Co4AlNb (F-43m, no. 216) | HSE06 (remark: doubtful; without LO-TO splitting) | highest phonon wavenumber at q = 0 (without LO–TO splitting) 381 1/cm
AgTi (Pmma, no. 51) | PBEsol | lowest zone-center optical phonon frequency (negative if imaginary) 91.77 1/cm
ordered Mg0.2Cd0.8O (I4/m, no. 87), -1% biaxial strain in the (100) plane | HSE06 | computed band-gap energy 1.3 eV
LaCaTeSe (R3m, no. 160) | r2SCAN | ρ(300 K) 56 μΩ-cm